First-principles data

According to PET-OMAD-S (machine-learned potential), Cu2CdSiSe4 in I-4 (+2.4% biaxial strain in the (001) plane) has an E(ε) − E(0) of 4.961 meV per atom and an average in-plane stress (tensile positive) of 1.461 GPa.
At the PET-OMAD-S (machine-learned potential) level, In$_{4}$NPAs$_{2}$ in Pm, #6 (uniaxial [010] strain of -1.2%) shows an E(ε) − E(0) of 0.920 meV per atom and a stress along the uniaxial loading direction (positive for tension) of -1.042 GPa.
At the CHGNet 0.3.0 (machine-learned potential) level, TaW$_{2}$N$_{3}$ in P$\bar{6}$m2, #187 (uniaxial [0001] strain of +2%) shows an E(ε) − E(0) of 4.569 meV per atom and a stress along the uniaxial loading direction (positive for tension) of 6.688 GPa.
At the DFT-LDA level, zinc-blende GaN in F-43m (+3% uniaxial strain along [111], other dimensions held) shows an E(ε) − E(0) of 12.43 meV per atom and a stress along the uniaxial loading direction (positive for tension) of 11.58 GPa.
At the PET-OMAD-S (machine-learned potential) level, Mg2CdPI2Cl in P4/mmm (+2% uniaxial strain along [001], other dimensions held) shows an E(ε) − E(0) of 3.064 meV per atom and a stress along the uniaxial loading direction (positive for tension) of 1.788 GPa.
According to PBE+D3(BJ), ZrPtSe4 in P2/c (-1% biaxial strain in the (100) plane) has an E(ε) − E(0) of 1.531 meV per atom and an average in-plane stress (tensile positive) of -1.099 GPa.
According to PET-OMat-S (machine-learned potential), TaNb$_{2}$N$_{3}$ in P$\bar{6}$m2, #187 (biaxially strained by -3% in the (0001) plane) has an E(ε) − E(0) of 49.01 meV per atom and an average in-plane stress (tensile positive) of -24.69 GPa.
At the SevenNet-0+D3(BJ) (machine-learned potential) level, MgBi$_{2}$TiO$_{6}$ in R$\bar{3}$, #148 (biaxially strained by -1.5% in the (0001) plane) shows an E(ε) − E(0) of 4.767 meV per atom and an average in-plane stress (tensile positive) of -4.239 GPa.
According to MACE-MPA-0+D3(BJ) (machine-learned potential), orthorhombic Sb2Se3 in Pnma (-2.25% biaxial strain in the (100) plane) has an E(ε) − E(0) of 5.165 meV per atom and an average in-plane stress (tensile positive) of -1.355 GPa.
At the GFN1-xTB (tight binding) level, Ga$_{3}$PAs$_{2}$ in P3m1, #156 (uniaxial [1$\bar{1}$00] strain of -3%, laterally clamped) shows an E(ε) − E(0) of 7.513 meV per atom and a stress along the uniaxial loading direction (positive for tension) of -3.511 GPa.
At the rev-vdW-DF2 level, BN in Fmm2, #42 (uniaxial [001] strain of -2%) shows an E(ε) − E(0) of 9.755 meV per atom and a stress along the uniaxial loading direction (positive for tension) of -17.36 GPa.
At the GFN1-xTB (tight binding) level, nevskite (BiSe) in P-3m1 (+0.5% biaxial strain in the (0001) plane) shows an E(ε) − E(0) of 0.295 meV per atom and an average in-plane stress (tensile positive) of 0.376 GPa.
According to PET-OMAD-S (machine-learned potential), HfZrC$_{2}$ in P4/mmm, #123 (uniaxial [100] strain of -4.5%) has an E(ε) − E(0) of 30.45 meV per atom and a stress along the uniaxial loading direction (positive for tension) of -18.53 GPa.
At the SevenNet-0 (machine-learned potential) level, 2H-BaMnO$_{3}$ in P6$_{3}$/mmc, #194 (biaxially strained by +1% in the (10$\bar{1}$0) plane) (remark: not the ground state) shows an E(ε) − E(0) of 1.524 meV per atom and an average in-plane stress (tensile positive) of 1.664 GPa.
According to DFT (PBEsol), In$_{2}$GaAlSb$_{4}$ in Pmm2, #25 (biaxially strained by +2% in the (001) plane) has an E(ε) − E(0) of 4.884 meV per atom and an average in-plane stress (tensile positive) of 1.190 GPa.
According to DFT-LDA, MgZnO$_{2}$ in R3m, #160 (uniaxial [11$\bar{2}$0] strain of +1.2%) has an E(ε) − E(0) of 0.613 meV per atom and a stress along the uniaxial loading direction (positive for tension) of 1.410 GPa.
At the rigid-ion Morse (force field) level, ZnSiO$_{3}$ in Imm2, #44 (uniaxial [010] strain of -3%) shows an E(ε) − E(0) of 6.427 meV per atom and a stress along the uniaxial loading direction (positive for tension) of -7.671 GPa.
At the CHGNet 0.3.0 (machine-learned potential) level, MnNb$_{2}$O$_{6}$ in P4$_{2}$/mnm, #136 (uniaxial [110] strain of +1.6%, laterally clamped) shows an E(ε) − E(0) of 2.388 meV per atom and a stress along the uniaxial loading direction (positive for tension) of 3.899 GPa.
According to r²SCAN+D3(BJ), TiMo$_{3}$S$_{8}$ in P$\bar{6}$m2, #187 (biaxially strained by -3% in the (0001) plane) has an E(ε) − E(0) of 30.00 meV per atom and an average in-plane stress (tensile positive) of -9.066 GPa.
At the MACE-MPA-0+D3(BJ) (machine-learned potential) level, CdSSe$_{4}$ in Pmn2$_{1}$, #31 (uniaxial [100] strain of +0.8%) shows an E(ε) − E(0) of 0.219 meV per atom and a stress along the uniaxial loading direction (positive for tension) of 0.279 GPa.
According to DFT-LDA, In$_{2}$AlAs$_{2}$Sb in Imm2, #44 (uniaxial [001] strain of +2.4%) has an E(ε) − E(0) of 2.374 meV per atom and a stress along the uniaxial loading direction (positive for tension) of 1.266 GPa.
At the DFT (r2SCAN) level, Sn$_{2}$GeSi$_{7}$ in Imm2, #44 (under +4.5% shear between [001] and [100]) shows an E(ε) − E(0) of 9.163 meV per atom and a shear stress of 2.851 GPa.
At the DFT-LDA level, HfTaNb2N4 in Pmm2 (-1.5% biaxial strain in the (001) plane, other dimensions held) (remark: doubtful) shows an E(ε) − E(0) of 12.93 meV per atom.
According to EAM (force field), CsCl-type CuZr (uniaxial [110] strain of -1.6%) has an E(ε) − E(0) of 2.327 meV per atom and a stress along the uniaxial loading direction (positive for tension) of -2.823 GPa.